Crystal, Space group, Case, Functional, Remark, Formation energy from the elements [eV per atom], experiment
monoclinic CrTa₄NbGe₆, P2/m, -, DFT (PBEsol), -, 0.07, -
NiGe2, C2/m, -, SevenNet-0 (machine-learned potential), -, -0.16, -
ilmenite-type ZnSnO₃, -, -, SevenNet-0 (machine-learned potential), -, -1.55, -
orthorhombic Ti₃Rh₆SnPb₂, Immm, -, r2SCAN+SOC, doubtful: it includes the strain energy of another functional's geometry, -0.59, -
tetragonal Y₂TiNiSi₂, P4̄m2, -, r2SCAN meta-GGA, -, -0.75, -
Ti2MnF9, P-3m1, -, WC, doubtful: it includes the strain energy of another functional's geometry, -3.08, -
4H-SiC, -, "initial structure: P63mc, variant 1", DFT-LDA, doubtful: it includes the strain energy of another functional's geometry, -0.25, formation enthalpy -66.6 kJ/mol (4H)
tetragonal Nb₂MnAu₉, P4/mmm, -, DFT (PBEsol), -, 0.13, -
orthorhombic Co₅Si₃, Cmmm, -, PET-OMat-S (machine-learned potential), -, -0.47, -
tetragonal Cs₂Sc₂Bi₂S, I4/mmm, -, r2SCAN-L, doubtful: it includes the strain energy of another functional's geometry, -1.08, -
tetragonal NiPtCu₆, P4/mmm, -, HSE06 hybrid DFT, doubtful: it includes the strain energy of another functional's geometry, -0.06, -
tetragonal CaNiSnGe₂, I4mm, -, DFT (PBEsol), -, -0.44, -
Ti5W, Amm2, -, PET-OMat-S (machine-learned potential), -, 0.06, -
hexagonal La₆CoSn₂, P6̄2m, -, r2SCAN meta-GGA, -, -0.47, -
cubic MgCdGe, F4̄3m, -, r2SCAN meta-GGA, -, -0.14, -
LaPd2Ga, P63/mmc, -, SevenNet-0 (machine-learned potential), -, -0.87, -
tetragonal Ir₃Pd₅, P4/mmm, -, r2SCAN meta-GGA, -, 0.15, -
hexagonal Sn₄C₂TeSe, P6̄m2, -, MS1, -, 0.67, -
ψ-Au₃In₂, -, -, r2SCAN meta-GGA, -, -0.22, -
Sc2YAlN4, P4mm, -, PET-OMat-S (machine-learned potential), -, -1.56, -
triclinic FeRuGa, P1, -, r2SCAN meta-GGA, doubtful: it includes the strain energy of another functional's geometry, -0.04, -
spinel CuRh₂S₄, -, -, MACE-MPA-0 (machine-learned potential), -, -0.45, -
cubic Hf₃Ir, Pm3̄n, -, r2SCAN meta-GGA, -, -0.49, -
monoclinic ScTi₅N₆, C2/m, -, PET-MAD-S 1.6 (machine-learned potential), -, -2.03, -